First-principles data

GaN in the flat-layer P6_3/mmc-type hexagonal structure (planarity imposed), 8.33% of cation sites occupied by Sc, epitaxially strained to the (0001) plane of the wurtzite phase at +1% biaxial strain, single Ga44Sc4N48 SQS; r2SCAN+rVV10; average volume per cation: 22.30 Å^3; unit-cell c/a ratio: 1.517; σ∥ (mean in-plane stress, tensile positive): -14.0 GPa
titanium monoaluminide (#123), one P atom captured by the Ti monovacancy, 7 Ti and 5 Al around P, one Al hop giving V_Al + Al_Ti, vacancy E_f included, P uptake from PH3 with H2 evolution, removed Ti relative to its elemental phase; PBEsol on rescaled r2SCAN geometries (remark: not checked against measurements; run without spin, though r2SCAN would give the crystal moments); E_sol (no ZPE): -0.72 eV; solution energy with zero-point vibrational energy (ZPVE) evaluated at the r2SCAN level: -0.92 eV
A-lanthanum sesquioxide, Ar(i) defect; hybrid DFT (HSE06) (remark: the guest may have taken a host atom's site); d_min(Ar–O), q = +2: 2.55 angstrom
TaI2 + O⁺ dissociation channel of isolated TaOI2⁺; ωB97M-V//ωB97X-D3(BJ) (remark: not checked against measurements; a ground state's spin is unsure); D(0 K): 13.56 eV